[LAK on r2SCAN geometries] amorphous InGaZnO_x (In/Ga/Zn molar ratio 3/1/2), In atom (bonded to 6 O at 2.17 to 2.28 Å), defect-free, melt-quenched sample 7 (remark: such values missed their lab check, which had only other elements; a learned potential made the glass): C_Q(¹¹⁵In) = -69 MHz
[HSE06 on r2SCAN geometries] amorphous In2O3, In atom (bonded to 5 O at 2.05 to 2.30 Å), defect-free, quenched sample 2 (remark: such values missed their lab check, which had only other elements; a learned potential made the glass): C_Q(¹¹⁵In) = -127 MHz
[r2SCAN meta-GGA] amorphous InGaZnO_x (In/Ga/Zn molar ratio 3/2/1), In atom (bonded to 6 O; to 5 O without the defect; 2.45 Å from the defect) at interstitial H (charge +1; as a hydroxyl; nearest metals In at 2.4 Å, In at 2.6 Å, Ga at 2.6 Å, Ga at 2.6 Å and Zn at 2.7 Å) (remark: such values missed their lab check, which had only other elements; a learned potential made the glass): C_Q(¹¹⁵In) = -234 MHz, EFG asymmetry parameter η = 0.20
[LAK on r2SCAN geometries] amorphous indium-zinc oxide (2:1 In:Zn), In atom (bonded to 5 O; to 6 O without the defect; 2.24 Å from the defect) at an O vacancy holding one H (charge -1; as H on metal; the missing O was bonded to 3 In and 1 Zn; nearest metals Zn at 1.8 Å, In at 1.8 Å, In at 2.2 Å, Zn at 2.9 Å and In at 3.2 Å) (remark: such values missed their lab check, which had only other elements; a learned potential made the glass; it may ionize in a larger cell; metals trap two of the electrons, and in HSE06 such forms are almost never as stable as charge +1): C_Q(¹¹⁵In) = 256 MHz
[HSE06 on r2SCAN geometries] amorphous InGaZnO4 (cooled at 270 K/ps), In atom (bonded to 6 O at 2.04 to 2.56 Å), defect-free, quenched sample 2 (remark: such values missed their lab check, which had only other elements; a learned potential made the glass): C_Q(¹¹⁵In) = -358 MHz
[LAK on r2SCAN geometries] amorphous In-Ga oxide (In:Ga = 1:1), In atom (bonded to 5 O at 2.08 to 2.19 Å), defect-free, quenched sample 4 (remark: such values missed their lab check, which had only other elements; a learned potential made the glass): C_Q(¹¹⁵In) = 149 MHz
[LAK on r2SCAN geometries] amorphous InGaZnO_x (In/Ga/Zn molar ratio 5/1/6), In atom (bonded to 5 O and 1 H; to 5 O without the defect; 1.96 Å from the defect) at interstitial H (charge -1; as H on metal; nearest metals Zn at 1.7 Å, In at 2.0 Å, In at 2.8 Å, In at 3.0 Å and Zn at 3.1 Å) (remark: such values missed their lab check, which had only other elements; a learned potential made the glass; usually not the lowest form at this charge): C_Q(¹¹⁵In) = 191 MHz
[LAK on r2SCAN geometries] amorphous In-Ga-Zn oxide (In:Ga:Zn = 10:1:1), In atom (bonded to 5 O; 3.96 Å from the defect) at an O vacancy holding one H (charge +1; as H on metal; the missing O was bonded to 3 In; nearest metals In at 2.0 Å, In at 2.3 Å, In at 2.4 Å, In at 3.1 Å and In at 3.6 Å) (remark: such values missed their lab check, which had only other elements; a learned potential made the glass): C_Q(¹¹⁵In) = 99 MHz
[r2SCAN meta-GGA] amorphous In-Ga-Zn oxide (In:Ga:Zn = 3:1:1), In atom (bonded to 5 O; 3.83 Å from the defect) at an O vacancy (charge +2; the missing O was bonded to 2 In and 2 Zn; nearest metals In at 2.2 Å, In at 2.3 Å, Zn at 2.4 Å, Zn at 2.8 Å and Zn at 3.0 Å) (remark: such values missed their lab check, which had only other elements; a learned potential made the glass): C_Q(¹¹⁵In) = 266 MHz, EFG asymmetry parameter η = 0.65
[LAK on r2SCAN geometries] amorphous InGaZnO_x (In/Ga/Zn molar ratio 2/1/3), In atom (bonded to 5 O; 2.67 Å from the defect) at an O vacancy holding two H (charge +2; as one H on metal and a hydroxyl; the missing O was bonded to 1 In and 2 Zn; nearest metals Zn at 1.9 Å, In at 2.2 Å, Zn at 2.4 Å, In at 3.1 Å and Zn at 3.6 Å) (remark: such values missed their lab check, which had only other elements; a learned potential made the glass): C_Q(¹¹⁵In) = 194 MHz
[HSE06 on r2SCAN geometries] amorphous InGaZnO_x (In/Ga/Zn molar ratio 2/2/1), In atom (bonded to 5 O at 2.04 to 2.61 Å), defect-free, melt-quenched sample 4 (remark: such values missed their lab check, which had only other elements; a learned potential made the glass): C_Q(¹¹⁵In) = -265 MHz
[LAK on r2SCAN geometries] amorphous In-Ga-Zn oxide (In:Ga:Zn = 1:2:1), In atom (with a share of the trapped electrons; neighbours O at 2.12, 2.14, 2.22, 2.31 and 2.52 Å; nearest metal Ga at 2.60 Å; 4.31 Å from the defect) at interstitial H (charge -1; as a hydroxyl; nearest metals Ga at 2.4 Å, In at 2.5 Å, Ga at 2.8 Å, Ga at 2.9 Å and In at 3.0 Å) (remark: such values missed their lab check, which had only other elements; a learned potential made the glass; it may ionize in a larger cell; metals trap two of the electrons, and in HSE06 such forms are almost never as stable as charge +1; includes a lasting rearrangement of the glass): C_Q(¹¹⁵In) = 322 MHz, EFG asymmetry parameter η = 0.61
[LAK on r2SCAN geometries] amorphous indium-zinc oxide (1:1 In:Zn), In atom (bonded to 5 O; 1.81 Å from the defect) at an O vacancy (charge +2; the missing O was bonded to 4 In; nearest metals In at 1.8 Å, In at 2.3 Å, In at 2.7 Å, In at 2.7 Å and In at 3.4 Å) (remark: such values missed their lab check, which had only other elements; a learned potential made the glass; the structure isn't a minimum in HSE06; includes a lasting rearrangement of the glass): C_Q(¹¹⁵In) = -306 MHz
[LAK on r2SCAN geometries] amorphous InGaZnO_x (In/Ga/Zn molar ratio 2/1/1), In atom (bonded to 5 O at 2.07 to 2.25 Å), defect-free, melt-quenched sample 4 (remark: such values missed their lab check, which had only other elements; a learned potential made the glass): C_Q(¹¹⁵In) = -125 MHz
[r2SCAN with semicore states] amorphous In-Zn oxide (In:Zn = 1:3), In atom (bonded to 5 O at 2.09 to 2.15 Å), defect-free, quenched sample 4 (remark: such values missed their lab check, which had only other elements; a learned potential made the glass): C_Q(¹¹⁵In) = 147 MHz
[r2SCAN meta-GGA] amorphous In-Ga-Zn oxide (In:Ga:Zn = 1:1:2), In atom (bonded to 5 O and 1 H; to 5 O without the defect; 2.14 Å from the defect) at an O vacancy holding one H (charge -1; as H on metal; the missing O was bonded to 1 In and 2 Zn; nearest metals Zn at 1.6 Å, Zn at 1.9 Å, In at 2.0 Å, Zn at 3.0 Å and Zn at 3.1 Å) (remark: such values missed their lab check, which had only other elements; a learned potential made the glass; it may ionize in a larger cell; metals trap two of the electrons, and in HSE06 such forms are almost never as stable as charge +1; the sign means little, as η is near 1): C_Q(¹¹⁵In) = 252 MHz, EFG asymmetry parameter η = 0.92